crystal	symmetry	system	method	remark	result
a-InGaZnO4 model prepared by cooling at 3 K/ps	-	O atom (bonded to 2 In, 1 Ga and 1 Zn; 3.63 Å from the defect) at interstitial H (charge -1; as a hydroxyl; nearest metals Ga at 2.4 Å, Zn at 2.6 Å, Ga at 2.6 Å, In at 2.7 Å and In at 2.9 Å)	DFT-r2SCAN	not checked against measurements; a learned potential made the glass; metals trap two of the electrons, and in HSE06 such forms are almost never as stable as charge +1; includes a lasting rearrangement of the glass; without the cell's charged background, about 0.2 eV higher per unit of positive charge; with the core hole its sign may differ	initial-state O 1s binding-energy shift (relative to its element's mean in the defect-free film) 0.18 eV; initial-state O 1s binding-energy shift (relative to the same atom without the defect) 0.14 eV
acid–base equilibrium [Mn(NH3)2(H2O)4]²⁺ ⇌ H⁺ + [Mn(NH3)2(OH)(H2O)3]⁺ in aqueous medium	-	-	PBE0-D3(BJ)/SMD//B3LYP-D4 with 12 explicit outer waters	the same calculation in ωB97M-V/SMD missed its lab check; the method's mean absolute error on like measurements is 2.2 log units	pKa at 25 °C 6.3
bare Cu(111) versus methylated amorphous SiO2 (a model of SiOCH), with 2.8 Si-CH3 and 1.4 OH per nm²	-	initial uptake of TaCl5 with no inhibitor, precursor at 10 Pa	transition-state theory on optB88-vdW//r2SCAN+rVV10 (no better than guessing on published processes)	r2SCAN+rVV10 missed its lab check on sticking probabilities; first steps on ideal surfaces, not a film's selectivity; one patch of a glass that a learned potential made; the limits are for a further step that takes 1 s or no time; the slab may have a lower form; this approach missed its lab check on selectivity	lower limit of log10 of the uptake rate on Cu(111) over that on SiOCH (250 °C) -4.2; lower limit of log10 of the uptake rate on Cu(111) over that on SiOCH (400 °C) -6.0; lower limit of log10 of the uptake rate on Cu(111) over that on SiOCH (550 °C) -7.1; upper limit of log10 of the uptake rate on Cu(111) over that on SiOCH (250 °C) 0.6; upper limit of log10 of the uptake rate on Cu(111) over that on SiOCH (400 °C) 1.3; upper limit of log10 of the uptake rate on Cu(111) over that on SiOCH (550 °C) 1.6
amorphous In-Ga-Zn oxide (In:Ga:Zn = 1:2:1)	-	O atom (bonded to 2 Ga and 1 Zn at 1.82 to 2.01 Å), defect-free, quenched sample 1	LAK on r2SCAN geometries	such values missed their lab check; a learned potential made the glass	quadrupole coupling C_Q of ¹⁷O 4.62 MHz
diamond-cubic Ge	Fd-3m	interstitial Na, charge +1, no free-carrier scattering, 1e20 defects/cm³	r2SCAN + T-matrix and Boltzmann transport	this method missed its lab check on dopants that give free carriers	reduction of the lattice thermal conductivity at 300 K 22 %; added thermal resistivity at 300 K 4.7 m K/kW
ZnH(CF3)(g) dissociating to ZnH(g) and CF3(g)	-	-	r2SCAN-D4//ωB97X-D3(BJ)	not checked against measurements	bond dissociation energy at 0 K 2.91 eV
amorphous SiOCN with 11% H (modelled as Si40O40N18C10H14)	-	reaction Si-C + H2O → Si-OH + H-C of one molecule with one Si-C bond, at one 1.98 Å bond picked for a low transition state and for a low product, with the attacked Si bonded to 2 O, 1 N and 1 C, and the leaving C to 2 H and 2 Si at angles of 97°, 109° and 140° to the bond	rev-vdW-DF2 on r2SCAN+rVV10 geometries	the same calculation in r2SCAN+rVV10 missed its lab check on reaction energies; the glass is a bond-switching model	reaction energy (from the free gas and the empty glass, negative if favourable) -2.49 eV
hydroxylated α-Al2O3(0001), with 15.3 bridging OH per nm²	-	band of the antisymmetric Si-Cl stretch of Cl bonded to Si (mixed with the skeletal bend at Si bonded to three Cl and O; 2 modes per cell) at the reacting site after the step O-H* + SiCl4 → O-SiCl3* + HCl, 1.4 nm² cell	r2SCAN+rVV10	such values missed their lab check in r2SCAN+rVV10; the product may have lower forms; less sure, as it couples to atoms that were held	harmonic wavenumber (intensity-weighted mean) 531 cm-1